Computed values

AlZr$_{2}$C MAX phase, -3% biaxial strain parallel to (0001); DFT-PBEsol; density of states within about 0.2 eV of the Fermi level 0.418 states/eV per atom; energy relative to the unstrained cell 30.40 meV/atom; mean in-plane stress, positive in tension -9.669 GPa
KCrO$_{2}$ (potassium chromite) [C2/m]; hybrid DFT (HSE06); largest spin moment on one atom 2.521 μB
Mg$_{6}$S$_{4}$SeTe [P3m1]; SevenNet-0 (machine-learned potential); elastic constant C44 13.95 GPa; Poisson's ratio (Hill average) 0.342; longitudinal speed of sound in a polycrystal 5.065 km/s; transverse speed of sound in a polycrystal 2.483 km/s; elastic Debye temperature 282.4 K
CuTlO2 [P63/mmc]; DFT (r2SCAN) (remark: doubtful); density of states within about 0.2 eV of the Fermi level 0.275 states/eV per atom
TaNbP2 [Imm2]; DFT-PBEsol; volume 15.5 Å³ per atom
ordered Bi$_{2}$Se$_{1.5}$Te$_{1.5}$ [C2]; DFT-PBEsol; volume 30.7 Å³ per atom
Zn$_{3}$Cs$_{2}$N$_{2}$S [P6/mmm]; DFT-PBE (remark: doubtful: the gap is so narrow that the bands may be inverted); mean electron mass 0.24 electron masses
Cu$_{5}$Ni [P4/mmm]; DFT-PBE; volume 11.8 Å³ per atom
Sn$_{2}$GeSiO$_{8}$ [C2/m]; HSEsol; computed smallest direct gap 3.295 eV
AlY$_{2}$Si$_{2}$ [Immm], +1.5% biaxial strain parallel to (001), zero out-of-plane strain; DFT (r2SCAN); computed band gap 0.00 eV
CsLiSO [P3m1], on the lattice of RbLiSO; AM05 (remark: doubtful); hole mass (harmonic mean over directions) 4.361 m_e
NbO$_{2}$ (niobium dioxide) [C2/m]; DFT (r2SCAN); computed band gap 0.00 eV [measured: NbO2 (I41/a): band gap = 0.88 eV]
GaAgSr$_{2}$O$_{4}$ [P4/mmm], under +1.5% shear between [110] and [001]; HSE06@PBE; computed band gap 2.81 eV
Mg$_{2}$HgSeTe$_{2}$ [P3m1], +2.4% biaxial strain parallel to (0001); PET-OMAD-S+D3(BJ) (machine-learned potential) (remark: without LO-TO splitting); top optical phonon 287 cm⁻¹
Zr$_{2}$SSe$_{2}$Te [P3m1], +2% strain applied along the [1$\bar{1}$00] axis; PBE+D3(BJ); computed band gap 0.00 eV
Ni2PCl [P-4m2], +1.6% biaxial strain in the (110) plane; DFT-PBE; energy relative to the unstrained cell 2.408 meV/atom; mean in-plane stress, positive in tension 1.523 GPa